rev-vdW-DF2 run on Cu(111) bearing a Cp adlayer, supercell area of 0.9 nm² finished: work function at a coverage of 1.1 per nm² = 4.28 eV, layer-averaged Bader charge of the adsorbates at a surface density of 1.1 nm⁻² = -0.28 e, work function at a coverage of 2.2 per nm² = 4.02 eV, layer-averaged Bader charge of the adsorbates at a surface density of 2.2 nm⁻² = -0.35 e, work function at a coverage of 3.3 per nm² = 4.13 eV, layer-averaged Bader charge of the adsorbates at a surface density of 3.3 nm⁻² = -0.37 e
RPBE on rescaled r2SCAN geometries run on cobalt monosilicide (CoSi) (P213), unsupported Ø 1.21 nm nanowire with [100] axial orientation, made, 48-atom Co24Si24 repeat unit (remark: this method missed its lab check on elements' work functions) finished: work function = 4.53 eV
RPBE on rescaled r2SCAN geometries run on titanium disilicide (TiSi2) (Fddd), unsupported Ø 0.57 nm nanowire with [010] axial orientation, made, crystal axes a, b, c in increasing length, each repeating unit containing 15 atoms as Ti5Si10 (remark: this method missed its lab check on elements' work functions; partly reconstructed from the ideal cut; counted from a Fermi level inside its gap) finished: work function = 4.34 eV
RPBE on rescaled r2SCAN geometries run on Au (Fm-3m), free-standing 0.87 nm diameter [100] nanowire, 14 atoms per repeat (remark: this method missed its lab check on elements' work functions; partly reconstructed from the ideal cut) finished: work function = 5.10 eV
rev-vdW-DF2 run on CO(ads) on W(110), supercell area of 1.14 nm² finished: work function at a coverage of 7.0 per nm² = 6.15 eV, layer-averaged Bader charge of the adsorbates at a surface density of 7.0 nm⁻² = -0.61 e, work function at a coverage of 8.8 per nm² = 6.44 eV, layer-averaged Bader charge of the adsorbates at a surface density of 8.8 nm⁻² = -0.46 e, work function at a coverage of 10.5 per nm² = 6.69 eV, layer-averaged Bader charge of the adsorbates at a surface density of 10.5 nm⁻² = -0.40 e
r2SCAN run on cobalt disilicide (CoSi2) (Fm-3m), unsupported 0.61-nm-thick nanosheet with (111) faces, made, atomic layers: 6, termination: Si on Co (both surfaces), as-cut outer layer spacing: 0.77 Å, adsorbate: H (ordered, top surface), coverage: 8.2 atoms/nm² (remark: this method missed its lab check on elements' work functions) finished: mean work function φ (upper and lower surfaces) = 4.77 eV
rev-vdW-DF2 run on adsorbed layer of CH3 on Si-terminated NiSi2(111), supercell area of 1.15 nm² (remark: may be far too high, as forms that rebuild the surface were set aside) finished: work function at a coverage of 10.4 per nm² = 3.72 eV, layer-averaged Bader charge of the adsorbates at a surface density of 10.4 nm⁻² = -0.54 e
RPBE on rescaled r2SCAN geometries run on tantalum(III) nitride (TaN) (P-6m2), unsupported 0.51-nm-thick nanosheet with (10-10) faces, made, Ta-terminated upper face, dissimilar lower face, 4 atomic layers (remark: this method missed its lab check on elements' work functions) finished: mean work function φ (upper and lower surfaces) = 5.34 eV
rev-vdW-DF2 run on C2H5(ads) on Pt(111), supercell area of 1.29 nm² finished: work function at a coverage of 7.0 per nm² = 4.26 eV, layer-averaged Bader charge of the adsorbates at a surface density of 7.0 nm⁻² = -0.03 e, work function at a coverage of 7.8 per nm² = 4.17 eV, layer-averaged Bader charge of the adsorbates at a surface density of 7.8 nm⁻² = -0.04 e, work function at a coverage of 9.3 per nm² = 4.11 eV, layer-averaged Bader charge of the adsorbates at a surface density of 9.3 nm⁻² = -0.05 e
rev-vdW-DF2 run on CHC adlayer/HfSi(210) (Si-terminated, b < c < a), supercell area of 1.07 nm² (remark: at best metastable in rev-vdW-DF2; a forced packing, past saturation) finished: work function at a coverage of 9.4 per nm² = 4.00 eV, layer-averaged Bader charge of the adsorbates at a surface density of 9.4 nm⁻² = -1.37 e
rev-vdW-DF2 run on atomic N adlayer on Co(0001), supercell area of 0.85 nm² finished: work function at a coverage of 1.2 per nm² = 5.29 eV, layer-averaged Bader charge of the adsorbates at a surface density of 1.2 nm⁻² = -0.86 e, work function at a coverage of 4.7 per nm² = 5.69 eV, layer-averaged Bader charge of the adsorbates at a surface density of 4.7 nm⁻² = -0.85 e, work function at a coverage of 7.1 per nm² = 6.00 eV, layer-averaged Bader charge of the adsorbates at a surface density of 7.1 nm⁻² = -0.81 e
PBEsol run on CoAl (Pm-3m), free-standing 1.84 nm thick (100) film, 13 atomic layers, both faces Al-terminated (remark: this method missed its lab check on elements' work functions) finished: work function = 3.75 eV
rev-vdW-DF2 run on CH3C(ads) on Ru(10-11), supercell area of 0.93 nm² finished: work function at a coverage of 1.1 per nm² = 4.84 eV, layer-averaged Bader charge of the adsorbates at a surface density of 1.1 nm⁻² = -0.51 e, work function at a coverage of 3.2 per nm² = 4.31 eV, layer-averaged Bader charge of the adsorbates at a surface density of 3.2 nm⁻² = -0.54 e, work function at a coverage of 4.3 per nm² = 4.12 eV, layer-averaged Bader charge of the adsorbates at a surface density of 4.3 nm⁻² = -0.53 e
rev-vdW-DF2 run on adlayer of Me-amd on Si-terminated MnP-type RhSi(011) (axes b < a < c), 1.58 nm² cell, Me-amd: N,N'-dimethylacetamidinate finished: work function at a coverage of 0.6 per nm² = 3.75 eV, layer-averaged Bader charge of the adsorbates at a surface density of 0.6 nm⁻² = -0.84 e, work function at a coverage of 1.3 per nm² = 3.03 eV, layer-averaged Bader charge of the adsorbates at a surface density of 1.3 nm⁻² = -0.88 e, work function at a coverage of 1.9 per nm² = 2.70 eV, layer-averaged Bader charge of the adsorbates at a surface density of 1.9 nm⁻² = -0.83 e
r2SCAN+rVV10 run on N-covered Mo(110) at a coverage of 1.2 N atoms/nm², starting from the clean surface, 0.84 nm² supercell (remark: this method missed its lab check on level shifts) finished: work function Φ = 4.77 eV, modification-induced work function change, ΔΦ = 0.11 eV
r2SCAN+rVV10 run on Mn adatom on free-standing graphene with a tetravacancy (one C and its three nearest neighbours removed), adsorption geometry, 68-atom sheet under periodic boundary conditions finished: E_vac − EF on the atom's side = 4.38 eV
r2SCAN run on Mo3Al (Pm-3n), unsupported 0.43-nm-thick nanosheet with (100) faces, made, 3-atomic-layer film, mixed Al–Mo termination at each surface (remark: this method missed its lab check on elements' work functions; magnetic here, unlike the bulk, perhaps spuriously) finished: work function = 4.68 eV
r2SCAN run on tungsten monocarbide (WC) (P-6m2), unsupported 0.44-nm-thick nanosheet with (11-20) faces, made, 3 monolayers (remark: this method missed its lab check on elements' work functions; magnetic here, unlike the bulk, perhaps spuriously) finished: work function = 4.75 eV
r2SCAN+rVV10 run on Ru on Ni(111) in pseudomorphic registry, 2 ML film finished: work function Φ = 5.29 eV, nearest-neighbor distance from the first layer to substrate Ni = 2.58 Å, QTAIM (Bader) charge per atom of the first layer = 0.01 e, abs(ms) per atom in the topmost layer, Hirshfeld partitioning = 0.00 μ_B, top-layer d-band center, εd − EF = -2.06 eV
rev-vdW-DF2 run on adsorbed layer of C6H6 on Si-terminated Mo5Si3(110), supercell area of 1.01 nm² finished: work function at a coverage of 4.0 per nm² = 4.10 eV, layer-averaged Bader charge of the adsorbates at a surface density of 4.0 nm⁻² = -0.37 e
rev-vdW-DF2 run on atomic H overlayer on the Ni-Si co-terminated (111) face of NiSi, supercell area of 1.16 nm² finished: work function at a coverage of 0.9 per nm² = 4.91 eV, layer-averaged Bader charge of the adsorbates at a surface density of 0.9 nm⁻² = -0.62 e, work function at a coverage of 2.6 per nm² = 4.91 eV, layer-averaged Bader charge of the adsorbates at a surface density of 2.6 nm⁻² = -0.62 e, work function at a coverage of 5.2 per nm² = 4.95 eV, layer-averaged Bader charge of the adsorbates at a surface density of 5.2 nm⁻² = -0.63 e
rev-vdW-DF2 run on atomic F adlayer on Rh(211), supercell area of 1.07 nm² (remark: the surface itself rearranges; may be far too high, as forms that rebuild the surface were set aside) finished: work function at a coverage of 22.5 per nm² = 8.67 eV, layer-averaged Bader charge of the adsorbates at a surface density of 22.5 nm⁻² = -0.50 e
rev-vdW-DF2 run on an adlayer of atomic I on Al-terminated Al3Ti(110), 1.4 nm² cell finished: work function at a coverage of 5.7 per nm² = 4.88 eV, layer-averaged Bader charge of the adsorbates at a surface density of 5.7 nm⁻² = -0.65 e, work function at a coverage of 6.4 per nm² = 5.03 eV, layer-averaged Bader charge of the adsorbates at a surface density of 6.4 nm⁻² = -0.63 e
r2SCAN+rVV10 run on Pt on Nb(110) in pseudomorphic registry, 1 monolayer finished: work function Φ = 4.56 eV, nearest-neighbor distance from the first layer to substrate Nb = 2.68 Å, QTAIM (Bader) charge per atom of the first layer = -0.58 e, abs(ms) per atom in the topmost layer, Hirshfeld partitioning = 0.00 μ_B, top-layer d-band center, εd − EF = -2.56 eV